compound; symmetry; theory; cell volume per atom [Å^3/atom]
CaCu2S2; P-3m1; HSEsol; 16.8
SrGe2Br4; P-3m1; r2SCAN+rVV10; 33.0
Ti2MnH6; Fm-3m; r2SCAN meta-GGA; 6.7
Y3Ni13B2; P6/mmm; DFT (PBE); 12.9